Ag2PtSc3 (P4/mmm, #123)
functional: r2SCAN
PDOS(E_F) of scandium 3d orbitals per eV per atom of Sc: 0.79
PDOS(E_F) of platinum 5d orbitals per eV per atom of Pt: 0.21
PDOS(E_F) of silver 4d orbitals per eV per atom of Ag: 0.072